- Li2PdIn (F-43m), (111) top surface, current in that plane and perpendicular to [10-1], single crystal with fully diffuse surfaces: r2SCAN + a Boltzmann size-effect model (remark: not checked against measurements; its bulk resistivity comes from a calculation that missed its lab check) electrical resistivity as a 5 nm thin film at 295 K 17.2 micro-ohm cm, electrical resistivity as a 10 nm thin film at 295 K 12.7 micro-ohm cm, electrical resistivity as a 20 nm thin film at 295 K 10.4 micro-ohm cm
- FeB-type hafnium monosilicide (#62), single-crystalline, (011) top surface, in-plane current with I ⟂ [01$\bar{1}$], specularity parameter p = 0 at all surfaces: r2SCAN + a Boltzmann size-effect model (remark: not checked against measurements; its bulk resistivity comes from a calculation that missed its lab check) electrical resistivity as a 5 nm thin film at 295 K 50.5 micro-ohm cm, electrical resistivity as a 10 nm thin film at 295 K 35.3 micro-ohm cm, electrical resistivity as a 20 nm thin film at 295 K 26.8 micro-ohm cm